3C-SiC, Zn(i) center, defects of charge +2 at 1 × 10²⁰ cm⁻³, no scattering by free electrons or holes by HSE06 (partly with r²SCAN force constants) + T-matrix and Boltzmann transport (remark: the same calculation in r2SCAN missed its lab check on dopants that give free carriers; the defect's scattering is probably a little low; may not be converged in the phonon mesh) → phonon thermal conductivity kph at room temperature for a Casimir length of 20 nm 28.3 W m⁻¹ K⁻¹, phonon thermal conductivity kph at room temperature for a Casimir length of 100 nm 58.3 W m⁻¹ K⁻¹, phonon thermal conductivity kph at room temperature for a Casimir length of 1000 nm 95.8 W m⁻¹ K⁻¹
periclase (MgO), vacant O lattice site, 1 × 10²⁰ neutral defects per cubic centimeter by HSE06 (partly with r²SCAN force constants) + T-matrix and Boltzmann transport (remark: the same calculation in r2SCAN missed its lab check; the change in the bonds probably reaches beyond the atoms calculated; a lower structure may have been missed; this charge state may not be the stable one) → phonon thermal conductivity kph at room temperature for a Casimir length of 20 nm 18.6 W m⁻¹ K⁻¹, phonon thermal conductivity kph at room temperature for a Casimir length of 100 nm 30.5 W m⁻¹ K⁻¹, phonon thermal conductivity kph at room temperature for a Casimir length of 1000 nm 41.8 W m⁻¹ K⁻¹
hexagonal GaN, Er(Ga) center, neutral defects, 1 × 10²⁰ cm⁻³, directionally averaged by HSE06 (partly with r²SCAN force constants) + T-matrix and Boltzmann transport (remark: the same calculation in r2SCAN missed its lab check; from a small supercell, whose images affect the defect strongly) → phonon thermal conductivity at room temperature with the defect's mass mismatch but unchanged force constants 125 W m⁻¹ K⁻¹, κL (300 K, defect IFC perturbation only) 142 W m⁻¹ K⁻¹
wurtzite AlN (P63mc), interstitial Fe, neutral, 2 unpaired electrons, 1e20 defects/cm³, averaged over directions by r²SCAN + T-matrix and Boltzmann transport (remark: this method missed its lab check; leaves out scattering by the defect's spin or reorientation) → phonon thermal conductivity kph at room temperature for a Casimir length of 20 nm 27.2 W m⁻¹ K⁻¹, phonon thermal conductivity kph at room temperature for a Casimir length of 100 nm 53.9 W m⁻¹ K⁻¹, phonon thermal conductivity kph at room temperature for a Casimir length of 1000 nm 86.8 W m⁻¹ K⁻¹
c-BAs, H(i) center, defects of charge -1 at 1 × 10²⁰ cm⁻³, no scattering by free electrons or holes by PBEsol (partly with r²SCAN force constants) + T-matrix and Boltzmann transport (remark: the same calculation in r2SCAN missed its lab check on dopants that give free carriers; from a small supercell, whose images affect the defect strongly) → lattice thermal conductivity at room temperature with defect scattering from force-constant changes only (defect mass neglected) 194 W m⁻¹ K⁻¹
ZnInGaO4 (R3m), As on Zn's site, ordered model, charge +3, no free-carrier scattering, averaged over directions by PBEsol (partly with r²SCAN force constants) + T-matrix and Boltzmann transport (remark: the same calculation in r2SCAN missed its lab check on dopants that give free carriers; the defect's scattering is probably a little low; the real, disordered material conducts heat much less well) → lattice thermal conductivity at room temperature for a defect concentration of 1 × 10¹⁷ cm⁻³ 23.2 W m⁻¹ K⁻¹, lattice thermal conductivity at room temperature for a defect concentration of 1 × 10¹⁸ cm⁻³ 23.1 W m⁻¹ K⁻¹, lattice thermal conductivity at room temperature for a defect concentration of 1 × 10¹⁹ cm⁻³ 21.9 W m⁻¹ K⁻¹, lattice thermal conductivity at room temperature for a defect concentration of 1 × 10²⁰ cm⁻³ 16.6 W m⁻¹ K⁻¹, lattice thermal conductivity κL (300 K, 1e21 defects/cm³) 8.87 W m⁻¹ K⁻¹
C (Fd-3m), F(i) center, charge 0, 1 unpaired e⁻, defect conc. 1E20/cm³ by r²SCAN + T-matrix and Boltzmann transport (remark: this method missed its lab check; leaves out scattering by the defect's spin or reorientation; rough, as an atom is too loosely held to be harmonic) → lattice thermal conductivity at room temperature with defect scattering from force-constant changes only (defect mass neglected) 643 W m⁻¹ K⁻¹
zinc-blende Ge0.5Si0.5, Sn(Si) center, ordered structure, neutral charge state, defect concentration 1×10²⁰ cm⁻³ by PBEsol (partly with r²SCAN force constants) + T-matrix and Boltzmann transport (remark: the same calculation in r2SCAN missed its lab check; the real, disordered material conducts heat much less well) → phonon thermal conductivity at room temperature with the defect's mass mismatch but unchanged force constants 54.3 W m⁻¹ K⁻¹, κL (300 K, defect IFC perturbation only) 88.3 W m⁻¹ K⁻¹